First-principles data

Bi3CuLa5 (P63/mcm), palladium incorporated on the copper sublattice, 1 in 4 by PBEsol → near-Fermi-level density of states (DOS, window half-width ≈ 0.4 eV) 1.022 states/eV per atom